Simulation summary

transition-state theory on HSE06-D3(BJ)//r2SCAN+rVV10 run on amorphous WO3 with 4.1 OH/nm² (model of the native oxide on W), reaction [C4H12NSi]H* + Ru(EtCp)2 → [C4H12NSi]Ru(EtCp)* + EtCpH (Ru(EtCp)2 = bis(ethylcyclopentadienyl)ruthenium) at a full inhibitor layer of bis(dimethylamino)dimethylsilane (bound by SiMe2(NMe2)2 + 2 H* → SiC4H13N* + C2H7N; 2.0 per nm²), cell footprint 1.46 nm², gas pressure set to 10 Pa (remark: not checked against measurements; a structure isn't fully relaxed; from a constrained structure, not a true saddle; one patch of a glass that a learned potential made; the final products' energy is unknown; with estimated vibrations) finished: log10 of the net rate per site in s⁻¹ at 150 °C, ignoring competing reactions = -52.2, log10 of the net rate per site in s⁻¹ at 250 °C, ignoring competing reactions = -42.4, log10 of the net rate per site in s⁻¹ at 350 °C, ignoring competing reactions = -35.8
PBE0-D3(BJ) run on gas-phase reaction Ge(OiPr)4 → GeH(OiPr)3 + Me2CO (remark: not checked against measurements) finished: one-step activation enthalpy at 298 K = 231.5 kJ mol⁻¹, STS − S_reactants at 298 K and 1 bar, single step = -7 J/(mol K)